DFT results

| Compound | Space group | System | Method | Result |
|---|---|---|---|---|
| PdAuAg2Sn6 | P2, monoclinic | -0.8% uniaxial deformation along [100] | DFT-r2SCAN | a 5.913 Å; b-axis lattice constant 6.561 Å; c 6.624 Å; mass density 8.733 g/cc; average nearest-neighbor distance 2.778 Å; minimum first-shell distance around Sn 2.736 Å |
| InAl3P2SbAs | Cm, monoclinic | (100) in-plane biaxial strain of -1% | DFT-HSE06 | a 13.59 Å; b-axis lattice constant 4.057 Å; c 7.046 Å; mass density 3.942 g/cc; average nearest-neighbor distance 2.426 Å; minimum first-shell distance around As 2.434 Å |